crystal & case & method & remark & mean energy of the majority-spin Sn p level in the conduction band (above the valence band edge) [eV] & bottom of the majority-spin Sn p level in the conduction band (above the valence band edge) [eV] & top of the majority-spin Sn p level in the conduction band (above the valence band edge) [eV] & filling of the majority-spin Sn p level in the conduction band [%] & share on Sn of the majority-spin Sn p level in the conduction band [%] \\
\hline
Sn-doped AlN (P63mc, 2.78% of Al sites substituted, 1.3×10²¹ cm⁻³) & periodic charge-neutral doping, pristine r2SCAN lattice constants, SOC not included & HSE06 on r2SCAN geometries & not checked against measurements & 6.09 & 5.88 & 6.28 & 0.0 & 33 \\